First-principles data

HSE06 ΔSCF on r2SCAN+rVV10 geometries gives a C atom (bonded to 3 H and Al; one of 2 alike) of intact adsorbed AlHMe2 on hydroxylated α-Al2O3(0001) (15.3 bridging OH/nm²) (adsorbed at an areal density of 0.73/nm²) (remark: not checked against measurements) a core-level C 1s binding-energy shift (relative to C bonded to 3 H and Al in gaseous AlHMe2) of -2.06 eV. ωB97M-V//PBE0-D3(BJ) predicts that the gas-phase reaction In(NMe2)3 → InH(NMe2)2 + MeN=CH2 (remark: not checked against measurements) has a reaction enthalpy at 298 K of 78.2 kJ/mol, a Gibbs energy of reaction at 298 K and 1 bar of 27 kJ/mol, a Gibbs energy of reaction at 500 K and 1 bar of -11 kJ/mol and a Gibbs energy of reaction at 700 K and 1 bar of -49 kJ/mol. DD-PBE0 on HSE06 geometries gives the Cr_Si defect in low quartz (SiO2) (charge -1, spin 3/2, about C2 symmetry, nucleus: O with 2 Si at 1.61 to 1.62 Å, 3.76 Å from the atom with the most spin, mean of 2 alike) an isotropic ¹⁷O hyperfine coupling a of -0.26 MHz, an axial ¹⁷O hyperfine coupling b (A∥ = a + 2b) of -0.20 MHz, a quadrupole coupling eQVzz/h of ¹⁷O of -5.48 MHz and a net spin on the atom (in its Voronoi cell) of 0.000 electrons. transition-state theory with Eckart tunneling on PBE0-D3(BJ)//ωB97X-D3(BJ) gives MoO2F2 + SiH3N(CH3)2 → MoO2(N(CH3)2)F + SiH3F (ligand exchange, gas phase) (remark: not checked against measurements; overstated, as the saddle lies below the reactants) a log10 of the rate constant in cm³ molecule⁻¹ s⁻¹ (100 °C, high-pressure limit) of -12.9, a log10 of the rate constant in cm³ molecule⁻¹ s⁻¹ (200 °C, high-pressure limit) of -13.6, a log10 of the rate constant in cm³ molecule⁻¹ s⁻¹ (300 °C, high-pressure limit) of -14.0 and a log10 of the rate constant in cm³ molecule⁻¹ s⁻¹ (400 °C, high-pressure limit) of -14.2. rev-vdW-DF2 gives CHCCHC adsorbed on Ru(10-11) a net Bader charge on the adsorbate of -1.02 e, a work function change on adsorption (one adsorbate per 0.93 nm²) of -0.41 eV and a highest harmonic wavenumber of the adsorbate of 3054 cm-1. hybrid DFT (HSE06) gives the Ni_i defect in wurtzite AlN [P6_3mc, no. 186] (charge state +2, 2 unpaired electrons) an on-site force constant of Ni (softest direction) of 14.1 eV/Å², an on-site force constant of Ni (intermediate direction) of 21.5 eV/Å² and an on-site force constant of Ni (stiffest direction) of 21.5 eV/Å². G₀W₀@r2SCAN + r2SCAN relaxation energies predicts that the F_i defect in YAl3N4 [Cm, no. 8] (chemically ordered alloy) (remark: a lower state may be missing; the guest may have taken a host atom's site; the host's gap may be too narrow; not converged with the cell's size; not checked against measurements) has a transition level above valence band (+2/+1) of 0.78 eV and a transition level above valence band (+1/-1) of 1.73 eV. DFT (r2SCAN) predicts that Ga-doped wurtzite Al0.75Sc0.25N with Ga on 8.33% of cation sites (film orientation (0001), biaxial strain +2%, one Al32Sc12Ga4N48 SQS, switching path: uniform, via layered hexagonal) (remark: not checked against measurements) has a switching barrier of 190.5 meV per formula unit and an energy of the reversed state relative to the start, with the dopants left in place of 4.7 meV per formula unit. CCSD(T)//PBE0-D3(BJ) gives the gas-phase reaction BF3 + H2S → BF2(SH) + HF (remark: not checked against measurements; the barrier from the reactants' complex may be much higher) an activation enthalpy at 298 K (one step, from separated reactants) of 132.1 kJ/mol. RPBE + Boltzmann transport predicts that LiIr [P-6m2, no. 187] (remark: the same calculation in r2SCAN missed its lab check) has a phonon-limited resistivity at 373 K (along a) of 8.71 μΩ cm, a phonon-limited resistivity at 373 K (along c) of 2120 μΩ cm and a phonon-limited resistivity at 373 K (averaged over directions) of 13.0 μΩ cm. RPBE on r2SCAN+rVV10 geometries predicts that Ir adatom on free-standing DV-graphene with 4 rim C atoms exchanged for N (remark: the same calculation in r2SCAN+rVV10 missed its lab check) has a binding energy (at its deepest site, against the free atom, positive if bound) of 7.15 eV and an energy relative to an adatom on the pristine sheet (at its deepest site) of -6.50 eV. RPBE//rev-vdW-DF2 predicts that transfer of the cyclo-C(CH2CH2)CHCHCHCH ligand from the Mo adatom of Mo(cyclo-C(CH2CH2)CHCHCHCH)* to the Mo(110) surface (remark: the barrier may be far too high, as the path may not begin at the reactant's lowest pose; DFT didn't follow the whole path) has an activation barrier from the adsorbed reactant of 0.61 eV. transition-state theory on r2SCAN+rVV10 (no better than guessing on published processes) predicts that the initial uptake of SnCl4 with no inhibitor on bare Si(100), with buckled dimers (p(2×2)) versus amorphous Si3N4 with 4.3 NH2 and 4.3 NH per nm² (precursor at 10 Pa) (remark: this method missed its lab check on sticking probabilities; first steps on ideal surfaces, not a film's selectivity; one patch of a glass that a learned potential made; the slab has a lower form; this approach missed its lab check on selectivity; uptake on bare Si may be too high) has a log10 of the uptake rate on bare Si over that on Si3N4 (250 °C) of 0.0, a log10 of the uptake rate on bare Si over that on Si3N4 (400 °C) of 0.0 and a log10 of the uptake rate on bare Si over that on Si3N4 (550 °C) of 0.2. HSE06 (relaxed in HSE06) predicts that missing oxygen atom in amorphous Ga-Zn oxide with an Ga-to-Zn atomic ratio of 1:5 (Fermi level at the conduction band edge, relative to ½O2) (remark: a learned potential made the glass; not checked against measurements) has a standard deviation over sites of the formation energy (charge +2) of 0.74 eV and a standard deviation over sites of the formation energy (charge 0) of 0.30 eV. BEEF-vdW on rescaled rev-vdW-DF2 geometries predicts that outward hopping of atomic O at the Nb(110) facet (1.6 at./nm² of O, subsurface-to-surface migration between the most stable sites, starting depth up to 2.15 Å) has an overall barrier (without zero-point energy) of 0.22 eV. ωB97M-V/SMD//B3LYP-D4 gives the aqueous cleavage of the Si-O bond of Si(OH)3-OSi(OH)3 (a cluster model of SiO2) by H2SO4 (3 further explicit waters, etchant at 1 mol/L, its parts already together, associative path) (remark: this method missed its lab check) a Gibbs energy barrier at 25 °C (largest rise from the reactants or any minimum reached first) of 63.5 kJ/mol and a log10 of the Eyring rate per bond in s⁻¹ (25 °C, 1 mol/L of preassociated etchant) of 1.7. DFT (LDA) predicts that polar orthorhombic (Pca21) ZrO2 with N on 3.12% of the anion sites and compensating vacancies on 1.56% of the O sites ((001) film at 0% biaxial strain, Zr32O61N2 cell, single domain, axis 1 the long one and 3 along the polarization as counted from fluorite) (remark: not checked against measurements) has a piezoelectric constant d33,f of a clamped film (along its normal) of -3.59 pm/V. r2SCAN with HSE06 band edges + a polaron self-interaction correction predicts that the Y_Ge defect in alpha-quartz GeO2 [P3_121, no. 152] (remark: this method missed its lab check on levels) has a zero phonon line (electron capture at charge 0) of 3.04 eV, a relaxation energy (electron capture at charge 0) of 1.33 eV, a mean phonon energy (electron capture at charge 0) of 51 meV, a lower bound on the Huang Rhys factor (electron capture at charge 0) of 26.2, a classical barrier to nonradiative capture (electron capture at charge 0) of 0.54 eV and an emission width at 300 K (electron capture at charge 0) of 0.71 eV. scalar-relativistic LDA gives a free pair of neutral hafnium and tantalum atoms (pair energy minus the sum of the isolated-atom energies, lowest state found) (remark: not checked against measurements; lacks spin-orbit coupling, which matters here) an interaction energy (1.8 Å apart) of -0.857 eV, an interaction energy (2 Å apart) of -3.745 eV and an interaction energy (2.2 Å apart) of -4.527 eV. DFT (r2SCAN) gives polar o-Hf0.5Zr0.5O2 with 6.25% of the cations replaced by Al and 1.56% of the O sites left vacant as compensation (stress-free, Hf15Zr15Al2O63 SQS supercell, one configuration) (remark: not checked against measurements) a Hill bulk modulus of 195 GPa and a Hill shear modulus of 90 GPa. HSE06 on r2SCAN geometries gives an O atom (bonded to 2 Ga and 1 Zn; 3.34 Å from the defect) at an O vacancy holding one H (charge +1; as H on metal; the missing O was bonded to 1 In, 2 Ga and 1 Zn; nearest metals Ga at 2.0 Å, Ga at 2.2 Å, Zn at 2.2 Å, In at 2.6 Å and Ga at 2.9 Å) in In-Ga-Zn oxide (amorphous, 2:3:1 metal atomic ratio) (remark: such values missed their lab check; a learned potential made the glass; includes a lasting rearrangement of the glass) a quadrupole coupling C_Q of ¹⁷O of 5.22 MHz. r2SCAN-D4/SMD//B3LYP-D4 predicts that the aqueous cleavage of the Si-O bond of Si(OSiH3)2(SiH3)-OSiH3 (a cluster model of silicon's native oxide) by acid hydrolysis with H3O⁺ (3 further explicit waters, etchant at 1 mol/L, associative path) (remark: this method missed its lab check; in ωB97M-V/SMD it lies below a neighboring minimum, so is no barrier from that side; probably too high, as the hydronium must stay beside the bond) has a Gibbs energy of the first transition state relative to the separated reactants (Si-O forms and H transfer, 25 °C) of 91.8 kJ/mol. PBEsol on rescaled RPBE geometries gives interstitial H in Co [Fm-3m] (ferromagnetic, most stable site, H next to 6 Co, H taken from H2 gas) a solution energy (without zero-point energy) of -0.09 eV and a solution energy (with zero-point energy from RPBE) of -0.07 eV. r2SCAN-D4//ωB97X-D3(BJ) predicts that the gas-phase dissociation Sn(iPr) → Sn + iPr (remark: not checked against measurements; an atom's spin-orbit lowering may be too small) has a bond dissociation energy at 0 K of 1.67 eV. DFT (r2SCAN) predicts that an O atom (of a hydroxyl; neighbours Zn at 1.98 Å (which has 4 O), In at 2.13 Å (5 O); H at 0.970 Å; 0.97 Å from the defect) at an O vacancy holding two H (charge +2; as one H on metal and a hydroxyl; the missing O was bonded to 1 Ga and 3 Zn; nearest metals Ga at 1.8 Å, Zn at 2.1 Å, Zn at 2.3 Å, Zn at 2.8 Å and Zn at 3.3 Å) in amorphous In-Ga-Zn oxide (In:Ga:Zn = 1:3:6) (remark: such values missed their lab check; a learned potential made the glass; the structure isn't a minimum in HSE06; the sign means little, as η is near 1) has a quadrupole coupling C_Q of ¹⁷O of 7.38 MHz and a field-gradient asymmetry η of 0.89. r2SCAN + Boltzmann transport with a constant relaxation time predicts that NiAs-type NiBi (after r2SCAN structural relaxation) (remark: this method missed its lab check on Hall coefficients for a constant mean free path) has an ordinary weak-field Hall coefficient at 295 K (negative if electron-like) (field along a) of -0.578 ×10⁻¹⁰ m³/C, an ordinary weak-field Hall coefficient at 295 K (negative if electron-like) (field along c) of -1.52 ×10⁻¹⁰ m³/C and an ordinary weak-field Hall coefficient at 295 K (negative if electron-like) (averaged over directions) of -0.892 ×10⁻¹⁰ m³/C. rev-vdW-DF2 gives the surface reaction Si2H6* → SiH3SiH2* + H* over Ir(111) in the presence of 3.1 adsorbed acac groups per nm² (1.61 nm² cell, acac: acetylacetonate) (remark: this method missed its lab check on clean surfaces' barriers; the layer rearranges into a lower form than its reference; the layer rearranges into a higher form than its reference, and a lower one may exist; the layer has a lower arrangement that the search missed; the barrier may be too high, as the path starts above the reactants' lowest state; the search may have missed a lower arrangement of the layer; the saddle is mainly another motion than the bond's breaking) a reverse activation barrier from the separately adsorbed products of 2.04 eV. DFT (PBEsol) predicts that a SrO/BaO superlattice (rock salt, (110) orientation) (3 and 1 cation planes in turn, stress-free, space group Pmmm, pseudocubic axes a ≤ b, single domain at 0 K and fixed strain) (remark: not checked against measurements) has a permittivity between fields of ±1 MV/cm (normal to the layers) of 29.7, a polarization induced by 1 MV/cm (normal to the layers) of 2.54 μC/cm² and an energy density stored at 1 MV/cm (normal to the layers) of 1.27 J/cm³. HSE06 on r2SCAN geometries gives 4H-SiC (P63mc) with In on 6.25% of the C sites (3.0×10²¹ cm⁻³) (periodic array of neutral dopants, site beside 4 Si (hexagonal), at the undoped r2SCAN lattice, site symmetry 3m, no spin-orbit coupling) (remark: not checked against measurements; another form is close in energy, and other methods may prefer it) a calculated mean energy of the lowest minority-spin impurity band in the gap (above the valence band edge) of 0.58 eV, a calculated bottom of the lowest minority-spin impurity band in the gap (above the valence band edge) of 0.14 eV, a calculated top of the lowest minority-spin impurity band in the gap (above the valence band edge) of 0.82 eV, a filling of the lowest minority-spin impurity band in the gap of 100 %, a share on In of the lowest minority-spin impurity band in the gap of 19 % and a share on In's neighbors of the lowest minority-spin impurity band in the gap of 30 %. DFT (PBEsol) gives polar orthorhombic (Pca21) HfO2 with La on 6.25% of the cation sites and Mo on 3.12% of the cation sites (fully relaxed, one Hf29La2MoO64 special quasirandom structure (SQS), single-domain, x_1 along the long axis and x_3 along P, with P referenced to fluorite) (remark: not checked against measurements) a piezoelectric constant e33 of -1.60 C/m², a piezoelectric constant e31 of -2.13 C/m², a piezoelectric constant e32 of -1.58 C/m², a piezoelectric constant e15 of -0.27 C/m² and a piezoelectric constant e24 of 0.68 C/m². r2SCAN+rVV10 with HSE06 band edges gives the Au_i defect in 2H-WS2 [P6_3/mmc, no. 194] (at the chemical-potential limit giving the lowest formation energy, Δμ(Au) = 0 eV (elemental reference)) (remark: a lower state may be missing; not checked against measurements) a formation energy with Fermi level at valence band top (charge +1) of 2.23 eV, a formation energy with Fermi level at valence band top (charge 0) of 3.46 eV, a formation energy with Fermi level at valence band top (charge -1) of 4.73 eV and a formation energy with Fermi level in mid gap of 3.02 eV. ωB97M-V//r2SCAN+rVV10 gives the reaction Ga(CH3)2* + H* → GaCH3* + CH4(g) (elimination from an adsorbed fragment; the group's CH3 leaves with the other site's H) at two bonded surface atoms (Ga-H and N-Ga(CH3)2) on otherwise clean GaN(10-10) surface (1.32 nm² slab cell) (remark: not checked against measurements) an activation barrier of 2.67 eV and a reverse barrier (from the adsorbed products) of 1.97 eV.